First-principles data

compound	symmetry	method	result	measured
zirconium(IV) nitride (Zr3N4)	Pnma	r2SCAN+D4	density ρ 6.34 g/cm3; signed distance to the hull of all other phases (positive above) -35 meV atom⁻¹	Zr3N4 (cubic (c-Zr3N4), I-43d): density 7.15 g/cm³
Hf5BSb3	P63/mcm	DFT-r2SCAN	density ρ 12.09 g/cm3; signed distance to the hull of all other phases (positive above) -10 meV atom⁻¹; cohesive energy 5.75 eV per atom; DOS at E_F 0.29 per eV per atom	-
LaAgSb2	P4/nmm	DFT-r2SCAN	density ρ 7.57 g/cm3; signed distance to the hull of all other phases (positive above) -60 meV atom⁻¹; cohesive energy 3.82 eV per atom; DOS at E_F 0.17 per eV per atom	-
Ti5NbRh6	Immm	DFT-r2SCAN	density ρ 8.87 g/cm3; signed distance to the hull of all other phases (positive above) -13 meV atom⁻¹; cohesive energy 6.00 eV per atom; DOS at E_F 0.51 per eV per atom	-
rhombohedral bismuth telluride	R-3m	DFT-r2SCAN	density ρ 7.29 g/cm3; signed distance to the hull of all other phases (positive above) -64 meV atom⁻¹; cohesive energy 2.54 eV per atom	density 7.642 g/cm³ (tellurobismuthite), cohesive energy 2.34 eV per atom (heats of formation)
Ca3Co16GaO32	P1	r2SCAN+U	density ρ 4.71 g/cm3; signed distance to the hull of all other phases (positive above) 85 meV atom⁻¹	-
Gd3BiO4Br4	Amm2	DFT-r2SCAN	density ρ 6.83 g/cm3; signed distance to the hull of all other phases (positive above) -5 meV atom⁻¹; cohesive energy 5.28 eV per atom	-
Ca3GeN	Pm-3m	r2SCANh	density ρ 3.12 g/cm3; signed distance to the hull of all other phases (positive above) 9 meV atom⁻¹	-
FeNiCuGe2	P3m1	DFT-r2SCAN	density ρ 7.89 g/cm3; signed distance to the hull of all other phases (positive above) 108 meV atom⁻¹; cohesive energy 4.21 eV per atom; DOS at E_F 0.37 per eV per atom	-
SrCu2GeS4	I-42m	DFT-r2SCAN	density ρ 4.23 g/cm3; signed distance to the hull of all other phases (positive above) 48 meV atom⁻¹; cohesive energy 4.06 eV per atom	SrCu2GeS4 (trigonal): density 4 g/cm³ (experimental density)
Mg3Hg2Se5	Imm2	r2SCAN+rVV10	density ρ 5.32 g/cm3; signed distance to the hull of all other phases (positive above) 35 meV atom⁻¹; cohesive energy 2.99 eV per atom	-
rhombohedral LaAlO3	R-3c	DFT-r2SCAN	density ρ 6.51 g/cm3; signed distance to the hull of all other phases (positive above) -69 meV atom⁻¹; cohesive energy 6.83 eV per atom	density 6.51 g/cm³ (rhombohedral perovskite)